{"compound": "alpha-GaN", "system": "P_N-F_N pair, charge +1, spin 1/2, about C1 symmetry, nucleus: Ga with 3 N at 1.91 to 1.94 Å, 2.96 Å from the atom with the most spin", "method": "PBEsol on HSE06 geometries", "remark": "this charge is never the stable one; the isotropic part lacks core polarization", "isotropic ⁶⁹Ga hyperfine coupling a [MHz]": 389, "axial ⁶⁹Ga hyperfine coupling b (A∥ = a + 2b) [MHz]": 37.7}